SnSc4S7 (P-3m1, No. 164) / vdW-DF2 / calculated energy band gap 1.15 eV
BaAu (P63/mmc) / HISS / calculated energy band gap 0.00 eV
ordered AlAs0.2Sb0.8 (R3m, No. 160), P = 1 GPa / mBEEF / calculated energy band gap 0.97 eV
Ta4NbW5 (P4/mmm) / MS1 / calculated energy band gap 0.00 eV
CsCdAs (P4/nmm, No. 129) / HSE06 / calculated energy band gap 0.84 eV
Ba3Eu3Ca2Mg4 (I4/mmm, No. 139) / HISS (remark: not the ground state) / calculated energy band gap 0.00 eV
SrCaZnN2 (I4mm, No. 107) / LC-ωPBE / calculated energy band gap 6.57 eV
Ga4BAs5 (R3m, No. 160), -0.5% axial strain in the [11-20] direction / r2SCAN-L (remark: doubtful: the gap is so narrow that the bands may be crossed or inverted) / calculated energy band gap 0.11 eV
ZrTeH2 (R-3m, No. 166) / rVV10 (remark: doubtful: the gap is so narrow that the bands may be crossed or inverted) / calculated energy band gap 0.02 eV
full-Heusler MnCo2Sn, shear strain of +3.38% between the [110] and [001] directions / PBEsol / calculated energy band gap 0.00 eV
ordered Sc0.5Al0.5N (I41/amd, No. 141), (001)-plane biaxial strain: -0.75% / HSE06 / calculated energy band gap 2.07 eV
chalcopyrite CdGeP2, -0.5% axial strain in the [001] direction / MGGAC / calculated energy band gap 1.95 eV [observed: unstrained CdGeP2 (I-42d): band gap = 1.8 eV]
TiPtTe4 (P-3m1, No. 164) / optB88-vdW / calculated energy band gap 0.00 eV
Ba2Sr2Ti2Te3Se5 (P1) / GW (G₀W₀@r2SCAN) / calculated energy band gap 3.00 eV
ordered In0.25Ga0.75Sb0.25As0.75 (Amm2, No. 38), P = 0.5 GPa / PBEsol+D3(BJ) / calculated energy band gap 0.00 eV
RbTl2NbSe4 (I-42m, No. 121), P = 1 GPa / HSE06 / calculated energy band gap 2.64 eV